Computed values

At the rev-vdW-DF2 level, CH3 surface species on an Al3Ta(110) slab with aluminum termination shows a closest C(ads)–Al(surf) contact of 2.00 angstrom and an intramolecular C–H bond length of the adsorbed species of 1.10 angstrom.
At the rev-vdW-DF2 level, COH surface species on a RuAl(100) slab with aluminum termination shows a closest C(ads)–Al(surf) contact of 1.94 angstrom, a closest C(ads)–Ru(surf) contact of 2.28 angstrom, a closest O(ads)–Al(surf) contact of 1.98 angstrom, an intramolecular C–O bond length of the adsorbed species of 1.60 angstrom and an intramolecular O–H bond length of the adsorbed species of 0.98 angstrom.